Simulation summary

| Formula | Symmetry | Case | Theory | Formation energy per atom [eV/atom] | expt. |
|---|---|---|---|---|---|
| Fe₂Th | #194 | - | r²SCAN | 0.1 | - |
| H₆P₂Si₃ | #199 | - | r²SCAN | -0.1 | - |
| Ca₂CoO₄ | #70 | - | PBE0 | -2.2 | - |
| LaSc2Ge3 | Cmcm | - | r²SCAN | -0.8 | - |
| MoN₄Zn₄ | #215 | - | r²SCAN | 0.2 | - |
| lonsdaleite-type Sn | - | - | r²SCAN | 0.0 | Sn (gray, Fd-3m): formation enthalpy = -0.49 kcal/mol (298 K) |
| BiHfO₅Y | #4 | spin-unpolarized | r2SCAN+rVV10 | -3.1 | - |
| F₄Mo₂O | #9 | - | r2SCAN+U | -2.5 | - |
| GaMnSi | #123 | spin-unpolarized | r²SCAN | 0.0 | - |
| NiO₅V₂ | #2 | - | r2SCAN+U | -2.2 | - |
| Ni2IrO5 | P-1 | - | r2SCAN+U | -1.0 | - |
| YNbO3 | Pca21 | - | r²SCAN | -3.3 | - |